Simulation summary

crystal; case; functional; net unpaired spin on all arsenic atoms combined [electrons]; net unpaired spin on all gallium atoms combined [electrons]; net unpaired spin on all oxygen atoms combined [electrons]
gallium arsenide (GaAs); Vac_Ga–O_As pair, charge state 0, S = 1, approximately Cs symmetry; r2SCAN on HSE06 geometries; 1.69; 0.30; 0.00